Crystal & Space group & System & Method & Remark & Result & expt. \\
\hline
TiSn7O16 & Immm & electrons & r2SCAN with spin–orbit coupling & - & Seebeck coefficient at 600 K and a carrier concentration of 1e+18 cm⁻³ -424 μV K⁻¹; Seebeck coefficient at 600 K and a carrier concentration of 1e+19 cm⁻³ -234 μV K⁻¹; Seebeck coefficient at 600 K and a carrier concentration of 1e+20 cm⁻³ -100 μV K⁻¹; Seebeck coefficient at 600 K and a carrier concentration of 1e+21 cm⁻³ -41 μV K⁻¹ & - \\
ZnCaO$_2$ & Pnma, No. 62 & n-type carriers & HSE06 with spin–orbit coupling & - & Seebeck coefficient at 600 K and a carrier concentration of 1e+18 cm⁻³ -454 μV K⁻¹; Seebeck coefficient at 600 K and a carrier concentration of 1e+19 cm⁻³ -260 μV K⁻¹; Seebeck coefficient at 600 K and a carrier concentration of 1e+20 cm⁻³ -98 μV K⁻¹ & - \\
BaLaNiNbO6 & P1 & - & r2SCAN+U and HSE06 & signs depend on the cell's orientation & piezoelectric polarisation per unit strain, e$_{11}$ -0.88 C/m²; piezoelectric polarisation per unit strain, e$_{12}$ 0.34 C/m²; piezoelectric polarisation per unit strain, e$_{13}$ -0.45 C/m²; piezoelectric polarisation per unit strain, e$_{14}$ -0.01 C/m²; piezoelectric polarisation per unit strain, e$_{15}$ -0.25 C/m²; piezoelectric polarisation per unit strain, e$_{16}$ 0.09 C/m² & - \\
CrGeON & Pmc2$_1$, No. 26 & - & r2SCAN and HSE06 & - & effective e$_{33}$ along the optimum direction 0.80 C/m²; longitudinal d$_{max}$ 9.6 pC/N; maximum piezoelectric strain constant in shear 8.3 pC/N; magnitude of d$_h$ 16.4 pC/N; largest longitudinal open-circuit electric field per unit uniaxial stress 80.8 mV m/N; maximum k_t² 6.5 % & - \\
ReK$_2$H$_9$ & P$\bar{6}$2m, No. 189 & - & r²SCAN & - & vibrational Helmholtz energy A$_{vib}$ at 50 K 166 meV atom⁻¹; vibrational Helmholtz energy A$_{vib}$ at 100 K 164 meV atom⁻¹; vibrational Helmholtz energy A$_{vib}$ at 200 K 155 meV atom⁻¹; vibrational Helmholtz energy A$_{vib}$ at 298 K 142 meV atom⁻¹; vibrational Helmholtz energy A$_{vib}$ at 600 K 81 meV atom⁻¹; vibrational Helmholtz energy A$_{vib}$ at 1000 K -41 meV atom⁻¹ & - \\
MgCa$_4$Si$_2$N$_6$ & Fddd, No. 70 & - & r²SCAN & - & strongest infrared line wavenumber 866 cm⁻¹; intensity of the strongest IR band 2388 km/mol; infrared intensity sum 13132 km/mol; wavenumber of the highest-lying longitudinal polar phonon 960 cm⁻¹ & - \\
ferroelectric LiTaO3 & R3c & at 300 K & r²SCAN & - & κ$_L$,a 5.9 W/(m·K); LTC along the b-axis 5.9 W/(m·K); c-axis lattice thermal conductivity 8.2 W/(m·K) & thermal conductivity = 4.4 W/(m K) (298 K), thermal conductivity = 4.4 W/(m K) (trigonal) \\
RhNa$_3$H$_6$ & Pnma, No. 62 & - & r²SCAN & - & root-mean-square displacement of Na along one axis at 298 K 0.150 Å; root-mean-square displacement of Rh along one axis at 298 K 0.099 Å; root-mean-square displacement of H along one axis at 298 K 0.195 Å & - \\
thiospinel Zr$_2$CuS$_4$ & - & - & r²SCAN & - & root-mean-square displacement of Cu along one axis at 0 K 0.048 Å; root-mean-square displacement of Zr along one axis at 0 K 0.040 Å; root-mean-square displacement of S along one axis at 0 K 0.049 Å & - \\
MoSBr & F$\bar{4}$3m, No. 216 & - & r²SCAN & signs depend on the cell's orientation & purely electronic Pockels coefficient r41 -2.21 pm/V & - \\
ZrPtGe & Pnma & - & HSE06 with spin–orbit coupling & - & ratio of c-axis electrical conductivity to relaxation time at 300 K without doping 12 ×10¹⁸ per Ω m s; ratio of c-axis electrical conductivity to relaxation time at 600 K without doping 17 ×10¹⁸ per Ω m s; ratio of c-axis electrical conductivity to relaxation time at 900 K without doping 23 ×10¹⁸ per Ω m s & - \\
CuBa$_2$O$_2$Br & R$\bar{3}$m, No. 166 & - & r2SCAN+rVV10 & - & frequency of the highest phonon mode 688 cm⁻¹; highest long-wavelength LO phonon frequency ω$_{LO}$ 688 cm⁻¹; mean phonon frequency 198 cm⁻¹; Debye temperature from the mean lattice vibrational frequency 380 K; largest gap in the phonon spectrum 215 cm⁻¹; ZPVE 36.9 meV atom⁻¹ & - \\
In$_3$Bi$_3$Se$_8$ & R$\bar{3}$m, No. 166 & - & r2SCAN+rVV10 & without LO-TO splitting & highest-frequency Γ mode without LO–TO splitting 189 cm⁻¹ & - \\
HgGeS & Pmmn & - & HSE06 with spin–orbit coupling & - & σ$_a$/τ (undoped, 300 K) 46 ×10¹⁸ per Ω m s; σ$_a$/τ (undoped, 600 K) 49 ×10¹⁸ per Ω m s; σ$_a$/τ (undoped, 900 K) 53 ×10¹⁸ per Ω m s; σ$_b$/τ (undoped, 300 K) 37 ×10¹⁸ per Ω m s; σ$_b$/τ (undoped, 600 K) 41 ×10¹⁸ per Ω m s; σ$_b$/τ (undoped, 900 K) 48 ×10¹⁸ per Ω m s & - \\
SnCd$_2$GeAs$_4$ & I$\bar{4}$, No. 82 & n-type carriers & r2SCAN with spin–orbit coupling & The undoped crystal's own electrons and holes change the coefficient by 10 μV/K or more up to 10¹⁸ per cm³ at 600 K and up to 10¹⁸ at 900 K, and the second set's often at heavier doping and lower temperature too. Those values hang on the gap, and on giving electrons and holes the same relaxation time. r2SCAN usually makes a gap too narrow. HSE06 gives these bands a gap of 0.39 eV & Seebeck coefficient at 300 K and a carrier concentration of 1e+18 cm⁻³ -66 μV K⁻¹; Seebeck coefficient at 300 K and a carrier concentration of 1e+19 cm⁻³ -34 μV K⁻¹ & - \\
FeSrF$_5$ & P2$_1$/c, No. 14 & - & r2SCAN+U and HSE06 & - & strongest infrared line wavenumber 473 cm⁻¹; intensity of the strongest IR band 210 km/mol; infrared intensity sum 2040 km/mol; wavenumber of the highest-lying longitudinal polar phonon 607 cm⁻¹ & - \\
Ba2Hf3O8 & C2/m & holes & r2SCAN with spin–orbit coupling & - & Seebeck coefficient at 600 K and a carrier concentration of 1e+18 cm⁻³ 821 μV K⁻¹; Seebeck coefficient at 600 K and a carrier concentration of 1e+19 cm⁻³ 623 μV K⁻¹; Seebeck coefficient at 600 K and a carrier concentration of 1e+20 cm⁻³ 424 μV K⁻¹; Seebeck coefficient at 600 K and a carrier concentration of 1e+21 cm⁻³ 226 μV K⁻¹ & - \\
BaCa2Se3 & P-3m1 & at 600 K & r2SCAN+rVV10 & - & κ$_L$,a 2.5 W/(m·K); LTC along the b-axis 2.5 W/(m·K); c-axis lattice thermal conductivity 2.2 W/(m·K) & - \\
GaFeAg$_2$O$_4$ & P$\bar{3}$m1, No. 164 & absolute temperature 300 K & r2SCAN+U & - & median free path ℓ of the phonons that carry heat 50 nm; median heat-carrier speed 3.6 km s⁻¹; median lifetime of heat-carrying phonons 14 ps & - \\
NaZn4As3 & R-3m & holes & HSE06 with spin–orbit coupling & - & Seebeck coefficient at 900 K and a carrier concentration of 1e+18 cm⁻³ -78 μV K⁻¹; Seebeck coefficient at 900 K and a carrier concentration of 1e+19 cm⁻³ 338 μV K⁻¹; Seebeck coefficient at 900 K and a carrier concentration of 1e+20 cm⁻³ 208 μV K⁻¹; Seebeck coefficient at 900 K and a carrier concentration of 1e+21 cm⁻³ 85 μV K⁻¹ & - \\
ordered Mg$_{0.5}$Hg$_{0.5}$Se & Pmn2$_1$, No. 31 & - & HSE06 with spin–orbit coupling & - & a-axis Seebeck coefficient α$_a$ (undoped, T = 900 K) -207 μV K⁻¹; Seebeck tensor component S$_{bb}$ at 900 K without doping -759 μV K⁻¹; undoped thermopower at 900 K with ∇T along c -557 μV K⁻¹ & - \\
CrMnAgS$_4$ & Imma, No. 74 & absolute temperature 600 K & r²SCAN & - & median free path ℓ of the phonons that carry heat 22 nm; median heat-carrier speed 2.2 km s⁻¹; median lifetime of heat-carrying phonons 9.0 ps & - \\
G-phase Al$_{16}$Co$_7$Zr$_6$ & - & - & r²SCAN & - & average second-order on-site IFC of Zr atoms 154 N/m; average second-order on-site IFC of Co atoms 144 N/m; average second-order on-site IFC of Al atoms 151 N/m & - \\
Cr$_2$PO$_4$I & P2$_1$/c, No. 14 & absolute temperature 300 K & r2SCAN+U & - & median free path ℓ of the phonons that carry heat 6.0 nm; median heat-carrier speed 2.0 km s⁻¹; median lifetime of heat-carrying phonons 4.1 ps & - \\
MgI$_2$O$_6$ & P2$_1$, No. 4 & absolute temperature 300 K & r²SCAN & - & frequency below which phonons contribute 50% of κ$_L$ in 100 nm grains 52 cm⁻¹; frequency below which phonons contribute 90% of κ$_L$ in 100 nm grains 134 cm⁻¹ & - \\
AuAg$_2$PS$_4$ & Fmm2, No. 42 & n-type carriers & r2SCAN with spin–orbit coupling & - & Seebeck coefficient at 600 K and a carrier concentration of 1e+18 cm⁻³ -453 μV K⁻¹; Seebeck coefficient at 600 K and a carrier concentration of 1e+19 cm⁻³ -263 μV K⁻¹; Seebeck coefficient at 600 K and a carrier concentration of 1e+20 cm⁻³ -136 μV K⁻¹; Seebeck coefficient at 600 K and a carrier concentration of 1e+21 cm⁻³ -72 μV K⁻¹ & - \\
Pt$_2$KSe$_3$ & R$\bar{3}$m, No. 166 & absolute temperature 300 K & r2SCAN+rVV10 & - & κ$_L$,a 4.9 W/(m·K); LTC along the b-axis 4.9 W/(m·K); c-axis lattice thermal conductivity 0.98 W/(m·K) & - \\
matlockite (PbClF) & P4/nmm, No. 129 & - & r²SCAN & - & high-frequency relative permittivity 4.28; ε$_{ion}$ 40.5; RI 2.07; refractive index anisotropy (Δn) 0.126; sub-gap reflectivity R 0.121; α$_{el}$ 7.64 Å³ per formula unit & refractive index = 2.15 (single crystal, at 420 nm) \\
MgBa$_2$AsP & Cmc2$_1$, No. 36 & n-type carriers & HSE06 with spin–orbit coupling & - & peak thermoelectric power factor per relaxation time at 300 K 5.0 ×10¹⁰ W/(m K² s); peak thermoelectric power factor per relaxation time at 600 K 16 ×10¹⁰ W/(m K² s); peak thermoelectric power factor per relaxation time at 900 K 31 ×10¹⁰ W/(m K² s) & - \\
Ag$_6$SiO$_8$S & I4$_1$/amd, No. 141 & XPS Ag 3d signal, reference: silver, in space group 225 & r²SCAN & - & VBM-referenced binding energy (BE) 367.24 eV; core-level shift -1.06 eV; initial-state BE shift -1.78 eV; final-state contribution to the CLS 0.72 eV & - \\
Mg$_3$CaO$_4$ & Cmmm, No. 65 & mobile holes (h⁺) & HSE06 with spin–orbit coupling & - & peak thermoelectric power factor per relaxation time at 300 K 13 ×10¹⁰ W/(m K² s); peak thermoelectric power factor per relaxation time at 600 K 37 ×10¹⁰ W/(m K² s); peak thermoelectric power factor per relaxation time at 900 K 57 ×10¹⁰ W/(m K² s) & - \\
hexagonal NdPO$_4$ & - & absolute temperature 600 K & r²SCAN & - & grain-interior phonon thermal conductivity parallel to a at 100 nm grain size 1.7 W/(m·K); intragrain lattice thermal conductivity along b for a grain size of 100 nm 1.7 W/(m·K); phonon thermal conductivity in the c direction inside one 100 nm grain 3.0 W/(m·K) & - \\